{"compound": "β-Ga2O3(100) slab in vacuum (6 cation layers, bulk space group C2/m)", "system": "indexed on a 12.2 × 3.0 × 5.8 Å cell, 2×1 cell, with 2 × (O replaced by 2 F) on each face per 35 Å² cell", "method": "r²SCAN+rVV10", "remark": "not checked against measurements", "diagonal component of the surface stress tensor along the 6.08 Å cell edge (tension positive) [N/m]": -3.08, "surface stress f_⊥ (perpendicular to the 6.08 Å cell edge, positive for tension) [N/m]": -4.78, "shear surface stress abs(f_12) (axis 1 along the 6.08 Å lattice vector) [N/m]": 0.00}
{"compound": "clean Si(001)-2x1", "system": "reaction AsH3(g) → AsH2* + H* (dissociative adsorption) at the two atoms of one dimer (bare Ge and bare Ge), surface supercell of 2.36 nm²", "method": "transition-state theory on RPBE//r²SCAN+rVV10", "remark": "r2SCAN+rVV10 missed its lab check on barriers", "log10 r (r in s⁻¹ per free site), from the gas phase at 1 Torr and 400 °C": -1.3, "log10 r (r in s⁻¹ per free site), from the gas phase at 1 Torr and 600 °C": -0.4, "log10 r (r in s⁻¹ per free site), from the gas phase at 1 Torr and 800 °C": 0.2, "log10 r (r in s⁻¹ per free site), from the gas phase at 1 Torr and 1000 °C": 0.7}